Calculated properties

the reaction Sc(MeCp)2* + H* → Sc(MeCp)* + MeCpH* on Sc/Si-terminated ScSi(010) (axes c < a < b) (MeCpH: 1-methylcyclopentadiene) was studied in rev-vdW-DF2 (remark: this method puts whole depositions too far uphill), where its energy of reaction with all species adsorbed separately equals 1.85 eV.
Within RPBE on rescaled r²SCAN geometries, cleavage fracture on a (111) plane decorated with Hf_Co substitutional defects in cobalt silicide CoSi2 in Fm-3m (C1 fluorite type, Hf density 2.05 nm⁻² (1/4 planar primitive cells), cell kept neutral, split between atomic planes 1.53 Å apart, Si as the outermost layer on each side) (remark: not checked against measurements) is found to have a rigid ΔW_sep per Hf atom (doped minus pure crystal) of -0.65 eV, a peak cohesive stress in unrelaxed cleavage, approximated by the stress at r2SCAN's peak-stress opening of 24.0 GPa and a relative change in peak traction compared with the pure crystal, estimated at the r2SCAN peak opening of -4.6 %.
Ga on Al's site next to a vacancy of Al in alpha-Al2O3 in R-3c (charge -1, spin 1, about C1 symmetry, nucleus: O with 4 Al at 1.86 to 2.04 Å, 9.21 Å from the atom with the most spin) was studied in hybrid DFT (HSE06), where its smallest-magnitude principal value of the ¹⁷O hyperfine tensor equals 0.85 MHz, its intermediate-magnitude principal value of the ¹⁷O hyperfine tensor equals 0.94 MHz, its principal component of A(¹⁷O) with the largest absolute value equals -28.6 MHz and its A_iso^core(¹⁷O) equals 8.14 MHz.
A knocked-on boron atom in BN in F-43m (184-atom simulation box at 0 K, individual trajectory at recoil energy 74 eV, 4 bonded N neighbours, impulse along [0.34 0.92 -1] at 49° to the direction towards one of them, B atom 2.5 Å forward along the recoil axis and 0.6 Å off it) was studied in PBEsol on r²SCAN geometries (remark: not checked against measurements), where its stored defect energy after relaxation equals 14.04 eV.
A cobalt substitutional on zinc (Co_Zn) in cubic SZn (N↑ − N↓ equivalent to 3 μB at q = 0 and 2 μB at q = -1) was studied in hybrid DFT (HSE06) (remark: such values missed their lab check), where its PL FWHM (0 K, hole capture, initial charge -1) equals 0.20 eV.
Hf0.5Zr0.5O2 in the tetragonal P42/nmc phase with 6.25% barium and 6.25% tungsten substitution on the cation sublattice (no applied stress, one SQS realization with cell contents Hf14Zr14Ba2W2O64) was studied in r²SCAN+rVV10 (remark: the tetragonal cell is distorted, and is tetragonal only on average), where its average effective coordination number of Ba equals 7.9, its d_mean(Ba), bond length equals 2.562 Å, its average effective coordination number of Hf equals 6.4, its d_mean(Hf), bond length equals 2.125 Å, its average effective coordination number of Zr equals 6.7 and its d_mean(Zr), bond length equals 2.159 Å.
Within r²SCAN+rVV10, the reaction SnCl4(g) → SnCl3* + Cl* (dissociative adsorption; SnCl3 goes to the Ge rest atom and Cl to the Ge adatom) at an adatom and the nearest rest atom (bare Ge and bare Ge) on clean Ge(111)-2x2, adatom model (in-plane supercell area 1.66 nm²) (remark: this method missed its lab check on barriers) is found to have an E_a (relative to the adsorbed state) of 0.04 eV, a TS energy vs. separated reactants of -1.18 eV and a ΔE‡_rev of 0.86 eV.
Within a mean-field microkinetic model on RPBE//rev-vdW-DF2 (worse than guessing on published processes), thermal ALD of MoSi2 on Mo/Si-terminated tetragonal MoSi2(110) from Mo(CO)6, then SiH4, then H2 (doses: 10 Pa for 2 s then 100 Pa for 10 s then 100 Pa for 10 s, with 5 s purges) (remark: this model missed its lab check; growth from the precursor alone may be false; the model has no sink for the precursor's carbon, so any that stays limits growth; no growth of MoSi2; that may be false, as this functional puts deposition too far uphill) is found to have a net Mo gain per ALD cycle at a substrate temperature of 400 °C of 0.00 atoms/nm² and a net Si gain per ALD cycle at a substrate temperature of 400 °C of 0.00 atoms/nm².
Within optB88-vdW//rev-vdW-DF2, Rh(cod)* + O* → Rh* + cyclo[CH(O)CH2CH2CHCHCH2CH2CH]* on Rh(100) (cod: 1,5-cyclooctadiene) (remark: this method puts whole depositions too far uphill) is found to have an energy of reaction with all species adsorbed separately of 0.84 eV.
AlHF2/Ni2Al3(10-11) (Al-terminated) was studied in rev-vdW-DF2 (remark: this method missed its lab check on binding energies), where its adsorption free energy in the harmonic approximation at 200 °C and 10 Pa equals -1.02 eV, its adsorption free energy in the harmonic approximation at 300 °C and 10 Pa equals -0.76 eV and its adsorption free energy in the harmonic approximation at 400 °C and 10 Pa equals -0.50 eV.
A bromine substitutional on fluorine (Br_F) in β-F3Y (Wyckoff 4c, local environment 3 × Y and 8 × F, avg. neighbor distance 2.63 Å) was studied in hybrid DFT (HSE06), where its shortest Br–F separation, defect charge +4 equals 1.81 Å, its Δr(Br) from the lattice site, q = +4 equals 1.26 Å, its shortest Br–F separation, defect charge +2 equals 1.93 Å, its Δr(Br) from the lattice site, q = +2 equals 0.64 Å, its shortest Br–F separation, defect charge +1 equals 2.64 Å and its Δr(Br) from the lattice site, q = +1 equals 0.22 Å.
Si–O bond cleavage in Si(OSiH3)F2-OSiH3 (a cluster model of SiO2) by H3PO4 in aqueous solution (4 extra explicit H2O, [etchant] = 1 M, associative pathway) was studied in r²SCAN-D4/SMD//B3LYP-D4 (remark: this method missed its lab check; the change with temperature is unreliable), where its log10 of the Eyring rate constant per bond (s⁻¹) at 80 °C and 1 M etchant equals 3.4 and its log10 of the Eyring rate constant per bond (s⁻¹) at 160 °C and 1 M etchant equals 3.2.
Interstitial Ni in In4AsP3 in P-43m (an ordered alloy, with the pure elements as reservoirs) was studied in hybrid DFT (HSE06) (remark: a lower state may be missing; a hybrid suits this metal reservoir poorly; not checked against measurements), where its formation energy with the Fermi level at midgap equals 0.73 eV, its most stable charge state with the Fermi level at midgap equals 1 e, its energy of formation for net charge +1 with the electron chemical potential at the VBM equals 0.16 eV and its energy of formation for net charge 0 with the electron chemical potential at the VBM equals 1.16 eV.
Within LC-ωPBE-D3(BJ)/SMD//B3LYP-D4, aqueous OH⁻ etching of the ring Si–Si bond SiH(OH)-SiH2 in SiH(OH)(SiH2)5, a cluster model of a-Si (3 extra explicit H2O, [etchant] = 1 M, associative pathway) (remark: this method missed its lab check; the change with temperature is unreliable) is found to have a log10 of the Eyring rate constant per bond (s⁻¹) at 80 °C and 1 M etchant of 4.2.
Within ωB97M-V/SMD//B3LYP-D4, the aqueous cleavage of the Ti-N bond of Ti(NH2)3-NHTi(NH2)3 (a cluster model of a nitrogen-rich nitride of Ti) by HF with H3O⁺ (explicit solvation by 3 extra waters, 1 molar etchant in preassociated form, bond from metal to entering group formed first) (remark: this method missed its lab check; the metal has fewer neighbors than in many solids, so may react far more easily than its film; the metal may hold too few waters; ωB97M-V's barriers on metals are below measured ones; forms with a further bridge, which can be much lower, were left out) is found to have a Gibbs energy of activation at 25 °C taken as the largest increase from the reactants or any preceding minimum of 50.0 kJ/mol and a log10(k_Eyring/s⁻¹) per bond at 25 °C with 1 mol/L pre-associated etchant of 4.0.
Within DFT (r2SCAN), vacancy-mediated ruthenium diffusion in nickel silicide NiSi2 in Fm-3m (on the Ni sublattice, in a pair with one Ni vacancy) (remark: not checked against measurements; an upper bound; activation energies built on it missed their lab check) is found to have a migration energy for three-dimensional diffusion of 4.25 eV and an E_saddle,max (solute hops) − E_min (solute–vacancy pair) of 4.18 eV.